r²SCAN+rVV10 predicts that CrGeTe3 (R-3) has a density of 5.95 g/cm³, an energy above competing phases of -44 meV/atom and a cohesive energy of 3.37 eV/atom. In experiments on CrGeTe3 (R-3), the density is 6.091 g/cm³ (trigonal, 293 K, calculated from X-ray cell).

r²SCAN0 gives RaBa2Cl6 (P-3m1) a net moment of 0.00 μB per atom.

r²SCAN+U predicts that Cr3O4 (P-1) has an energy of formation of -2.19 eV per atom. Measurements on Cr3O4 (phase not stated) find a formation enthalpy of -1417.5 kJ/mol (298 K).

HSE06 predicts that RbNi2AlO6 (P-31m) has a calculated band gap of 3.30 eV.

PBE predicts that Ca6LuPt3 (P63mc) has a net moment of 0.00 μB per atom.

PBE predicts that MgMn3Co3P4 (P-6m2) has a density of 6.24 g/cm³, an energy above competing phases of 8 meV/atom, a cohesive energy of 4.47 eV/atom and a states at Fermi level of 0.59 per eV per atom.

r²SCAN+rVV10 predicts that Ca(ClO4)2 (C2/c) has an energy of formation of -0.72 eV per atom. Experimentally, Ca(ClO4)2 (Pbca) has a formation enthalpy of -176.09 kcal/mol (298 K).

an independent-particle absorption spectrum (r²SCAN, shifted to HSE06's gap) gives Ca2HgTeO6 (P-1) (gap: HSE06, wavelength: 589, thickness: 500) a Abbe number of 24.3.

r²SCAN+rVV10 predicts that Lu2CdS4 thiospinel has an energy of formation of -1.92 eV per atom.

r²SCAN+D4 gives ClO2 (P-1) a net moment of 0.00 μB per atom.

PBE predicts that ScNiBe2 (R-3m) has an energy of formation of -0.32 eV per atom.

HSE06 predicts that BaCuP7 (P21) has a calculated least direct gap of 2.00 eV.

r²SCAN+rVV10 gives RaAg2SnTe4 (I222) a net moment of 0.00 μB per atom.

r2SCAN predicts that CaCu2 (Imma) has a volume of 18.2 Å³ per atom.

HSE06 predicts that NaNbSe2 (P63/mmc) has a calculated least direct gap of 1.57 eV.

r²SCAN+rVV10 predicts that BaRu2O5F2 (C2) has a calculated least direct gap of 1.02 eV.